Simulation summary

crystal, symmetry, case, theory, remark, result
monoclinic TaTe2, C2/m, biaxially strained by +1.6% in the (001) plane, PBE+D3(BJ), -, longest Te–X distance (X = first-shell neighbor) 2.892 Å; lattice strain perpendicular to the (001) planes -0.479 %
PdAuAg2, Pmm2, -, EAM (force field), without LO-TO splitting, highest Γ-point phonon frequency 190 cm^-1
InGaBSb3, Cm, -, DFT-PBE, -, calculated bandgap 0.00 eV
Si5C7, Amm2, -, rev-vdW-DF2, -, ΔEf 0.67 eV per atom
Zr3Mo2AlN6, P3m1, +3% axial strain along [0001] at fixed cross-section, r2SCAN+SOC, -, D(E) averaged from about 0.4 eV below to about 0.4 eV above EF 0.338 states/eV per atom
ordered AlP0.5As0.5, P3m1, 0.5 GPa, DFT-PBE, -, volumetric change -0.659 %
LiAgP2S6, C2, biaxially strained by -1% in the (010) plane, GLLB-SC, -, electron effective mass 2.00 m₀
Ti2CN, P4/mmm, -, DFT (LDA), -, D(E) averaged from about 0.2 eV below to about 0.2 eV above EF 0.303 states/eV per atom; average Fermi velocity 6.149 10⁵ m/s
TiSnS3Se, P3m1, -, PBE+D3(BJ), -, ΔEf -0.87 eV per atom
Hf3Se5Te, -, "ultrathin sheet, uniaxial ε = +0.8% along the shortest lattice translation", DFT (LDA), -, E_vac − E_CBM 5.18 eV
WV2MoO10, -, ultrathin sheet, DFT-PBE, -, E_vac − E_CBM 5.45 eV
ordered Hf0.5Zr0.5N, P-3m1, -, DFT-PBEsol, -, ΔEf -1.96 eV per atom